rorisite (CaFCl) in P4/nmm, -1.2% biaxial strain in the (001) plane by DFT (PBEsol) -> total energy per atom referenced to zero strain 1.256 meV/atom, average in-plane normal stress (+ tensile, − compressive) -0.995 GPa
BaBi2Al2O7 in R32, -1% uniaxial strain along [0001] by SevenNet-0 (machine-learned potential) -> total energy per atom referenced to zero strain 0.383 meV/atom, uniaxial stress (tension positive) -0.665 GPa